Simulation summary

## 2H-AlN, zinc atom occupying an aluminum lattice site next to a beryllium atom occupying an aluminum lattice site, charge +1, spin 3/2, about Cs symmetry, nucleus: N with 3 Al at 1.89 Å, with the most spin
DD-PBE0 on HSE06 geometries results
remark: a lower, rearranged state exists; a state with opposed spins is lower; the ground state is unsure
isotropic ¹⁴N hyperfine coupling a: 7.32 MHz
axial ¹⁴N hyperfine coupling b (A∥ = a + 2b): 11.8 MHz
quadrupole coupling eQVzz/h of ¹⁴N: 5.72 MHz
net spin on the atom (in its Voronoi cell): 0.773 electrons

## cubic BN, magnesium atom occupying a boron lattice site next to a carbon atom occupying a nitrogen lattice site, charge +1, spin 1/2, about C1 symmetry, nucleus: N with 4 B at 1.55 to 1.57 Å, 2.39 Å from the atom with the most spin
PBEsol on HSE06 geometries results
remark: probably depends on the cell's size
isotropic ¹⁴N hyperfine coupling a: 2.81 MHz
axial ¹⁴N hyperfine coupling b (A∥ = a + 2b): 2.84 MHz
quadrupole coupling eQVzz/h of ¹⁴N: 0.27 MHz
net spin on the atom (in its Voronoi cell): 0.045 electrons